DFT results

compound & symmetry & functional & remark & highest phonon wavenumber at q = 0 (without LO–TO splitting) [1/cm] \\
\hline
V11Co & Immm & PET-OMat-S (machine-learned potential) & without LO-TO splitting & 284 \\
monoclinic BiTeSe₄ & P2/m, #10 & rVV10 & without LO-TO splitting & 189 \\
rhombohedral Ni₂CoSr & R3̄m, #166 & DFT (LDA) & without LO-TO splitting & 297 \\
trigonal GaZn₂Ca₃ & P3̄m1, #164 & DFT-PBEsol & without LO-TO splitting & 196 \\
orthorhombic Pd₅Co & Cmmm, #65 & MEAM (force field) & without LO-TO splitting & 247 \\
tetragonal Co₄Fe₂CGe₂ & I4/mmm, #139 & PET-OMat-S (machine-learned potential) & without LO-TO splitting & 715 \\
LaAgCuGe2 & I-4m2 & SevenNet-0 (machine-learned potential) & without LO-TO splitting & 208 \\
Hf2Ni3CuAl2 & P3m1 & DFT-PBEsol & without LO-TO splitting & 358 \\
orthorhombic MoPAs & Cmc2₁, #36 & MACE-MPA-0 (machine-learned potential) & without LO-TO splitting & 371 \\
tetragonal Ga₃Co₄Ta & I4/mmm, #139 & PET-OMat-S (machine-learned potential) & without LO-TO splitting & 246 \\
rhombohedral Zn₃Mg₂STe₄ & R3m, #160 & PET-OMat-S+D3(BJ) (machine-learned potential) & without LO-TO splitting & 365 \\
tetragonal CoRhNb₂ & P4/mmm, #123 & DFT-PBEsol & without LO-TO splitting & 231 \\
monoclinic Sc₃AsTe & P2₁/m, #11 & DFT-PBEsol & without LO-TO splitting & 278 \\
tetragonal PdMgSrGe₂ & I4̄m2, #119 & DFT-PBEsol & without LO-TO splitting & 281 \\
monoclinic Zn₂SnMgO₄ & Cm, #8 & DFT-PBEsol & without LO-TO splitting & 561 \\
rhombohedral ZrSeHI & R3m, #160 & PET-MAD-S 1.6+D3(BJ) (machine-learned potential) & without LO-TO splitting & 995 \\